Within WC, NbPt (Pmma, orthorhombic) is found to have an electronic density of states near the Fermi level (within about 0.2 eV) of 0.854 states/eV per atom and a mean Fermi speed of 4.062 10⁵ m/s.
HgCu$_4$ (I4/m, tetragonal) (+2% strain along [110], no Poisson relaxation) was studied in DFT (PBEsol), where its electronic density of states near the Fermi level (within about 0.2 eV) equals 0.289 states/eV per atom, its strain energy equals 2.756 meV/atom and its uniaxial stress σ (positive in tension) equals 3.352 GPa.
Mg5Au3 (Cmmm) was studied in hybrid DFT (HSE06), where its electronic density of states near the Fermi level (within about 0.2 eV) equals 0.271 states/eV per atom.
Within hybrid DFT (HSE06), Ta$_5$Mo (Cmmm, orthorhombic) is found to have an electronic density of states near the Fermi level (within about 0.2 eV) of 0.900 states/eV per atom.
Within DFT-LDA, TiVMoPt (F-43m, cubic) is found to have an electronic density of states near the Fermi level (within about 0.2 eV) of 1.086 states/eV per atom and a mean Fermi speed of 2.534 10⁵ m/s.
Within DFT-LDA, Sc$_2$GaP (Cmcm, orthorhombic) is found to have an electronic density of states near the Fermi level (within about 0.2 eV) of 0.549 states/eV per atom.
Within DFT (r2SCAN), W$_2$VMoC$_4$ (R3m, rhombohedral) is found to have an electronic density of states near the Fermi level (within about 0.2 eV) of 0.547 states/eV per atom.
Within hybrid DFT (HSE06), NbZr$_2$C (Cmcm, orthorhombic) (+2% (010) biaxial strain) is found to have an electronic density of states near the Fermi level (within about 0.2 eV) of 0.707 states/eV per atom, a strain energy of 11.56 meV/atom and an average of the two in-plane principal stresses (tension taken as positive) of 5.403 GPa.
Hf3ZrN2 (Amm2) (on the lattice of ZrTi3N2) was studied in r2SCAN+D3(BJ), where its electronic density of states near the Fermi level (within about 0.2 eV) equals 0.394 states/eV per atom.
ScBiS$_2$ (C2/c, monoclinic) was studied in hybrid DFT (HSE06), where its electronic density of states near the Fermi level (within about 0.2 eV) equals 0.117 states/eV per atom.
Ta$_2$V$_2$CN (Pm, monoclinic) was studied in WC, where its electronic density of states near the Fermi level (within about 0.2 eV) equals 0.512 states/eV per atom.
Al4NSb3 (I-42m) was studied in DFT (PBEsol), where its electronic density of states near the Fermi level (within about 0.2 eV) equals 0.090 states/eV per atom.